Simulation summary

| Compound | Space group | Theory | Formation energy by a learned potential [eV per atom] | Height above the mixture of other formulas by a learned potential [meV per atom] | Pressure by a learned potential at DFT's cell [GPa] |
|---|---|---|---|---|---|
| InAg3Sr2 | #8 | the learned potential PET-MAD (at r2SCAN's structures) | -0.355 | 22 | 0.0 |